Compound	Space group	System	Functional	Remark	Result
In2Ga2P3As	P3m1, no. 156	-	r2SCAN0	-	computed band gap 1.78 eV
Au6Si2O7	C2/m, no. 12	-	MACE-MPA-0 (machine-learned potential)	-	cell volume per atom 15.2 Å^3/atom
BaSrZnLaTe4	P2/m, no. 10	-	HSE06	-	formation energy from the elements -1.44 eV atom⁻¹
AlAsSiS	P3m1, no. 156	-	RS-DDH	-	computed band gap 2.01 eV
double perovskite NaLa2TaO6	-	-1.5% biaxial strain in the (001) plane	HSE06	-	computed band gap 5.77 eV
Sc2MnAgC	P4/mmm, no. 123	-	MACE-MPA-0 (machine-learned potential)	-	cell volume per atom 15.8 Å^3/atom
KAlSeS	P-1, no. 2	P-1 order with 43% unlike pairs	TM	doubtful: it includes the strain energy of another functional's geometry	total energy with respect to the C2-ordered phase -0.831 meV per atom
Sc3TiO	Pm-3m, no. 221	-	PBEsol	not the ground state; without LO-TO splitting	highest-frequency Γ mode without LO–TO splitting 405 cm-1